First-principles data

Mg4ZnTi15N20 in P4/m
functional: r2SCAN meta-GGA
difference in reflectivity between polarization directions at a wavelength of 633 nm: 0 points
mean imaginary relative permittivity ε″ due to interband transitions in the 800–2500 nm range: 4.5
average C_abs/V of a small sphere in water (λ = 700–1350 nm): 21.0 μm² per μm³
average C_abs/V of a small sphere in water (λ = 400–700 nm): 12.6 μm² per μm³

Lu2Sc3O7 in #12
functional: r2SCAN meta-GGA
difference in reflectivity between polarization directions at a wavelength of 633 nm: 29 points
mean imaginary relative permittivity ε″ due to interband transitions in the 800–2500 nm range: 2.5
average C_abs/V of a small sphere in water (λ = 700–1350 nm): 18.5 μm² per μm³
average C_abs/V of a small sphere in water (λ = 400–700 nm): 7.1 μm² per μm³

Ca5PtAu2 in #55
functional: r2SCAN meta-GGA
difference in reflectivity between polarization directions at a wavelength of 633 nm: 3 points

CaLaO2 in #141
functional: r2SCAN meta-GGA
difference in reflectivity between polarization directions at a wavelength of 633 nm: 11 points
mean imaginary relative permittivity ε″ due to interband transitions in the 800–2500 nm range: 3.8
average C_abs/V of a small sphere in water (λ = 700–1350 nm): 12.4 μm² per μm³
average C_abs/V of a small sphere in water (λ = 400–700 nm): 47.4 μm² per μm³

ZnHf2Se4 in #227
functional: r2SCAN meta-GGA
difference in reflectivity between polarization directions at a wavelength of 633 nm: 0 points
mean imaginary relative permittivity ε″ due to interband transitions in the 800–2500 nm range: 8.5
average C_abs/V of a small sphere in water (λ = 700–1350 nm): 23.9 μm² per μm³
average C_abs/V of a small sphere in water (λ = 400–700 nm): 7.0 μm² per μm³

BaSr2Hf6N9 in #162, wavelength: 633, thickness: 10
functional: GGA-PBEsol
difference in reflectivity between polarization directions at a wavelength of 633 nm: 7 points
average C_abs/V of a small sphere in water (λ = 400–700 nm): 8.3 μm² per μm³
average C_abs/V of a small sphere in water (λ = 700–1350 nm): 28.5 μm² per μm³
mean imaginary relative permittivity ε″ due to interband transitions in the 800–2500 nm range: 1.8